Simulation summary

compound; symmetry; case; method; remark; highest zone-center phonon frequency [cm-1]
Al2CS; I-42d, No. 122; -; PET-OMat-S (machine-learned potential); without LO-TO splitting; 743
Ba6SrCa2Zn3; Cmm2, No. 35; +1.5% (001) biaxial strain; PBEsol; without LO-TO splitting; 142
TaNbBi2; Pmm2, No. 25; -; N12; without LO-TO splitting; 222
Sr2PdO4; Cmmm, No. 65; -; r2SCAN+D3(BJ); without LO-TO splitting; 506
Ar; Pm-3n, No. 223; P = 6 GPa; LDA; without LO-TO splitting; 284
InAlPSb; Pmm2; at 0.5 GPa; r2SCAN; without LO-TO splitting; 370
PbSn; Pmna; -; r2SCAN; without LO-TO splitting; 177
YGaAl2N4; Cm, No. 8; -; PBEsol; without LO-TO splitting; 719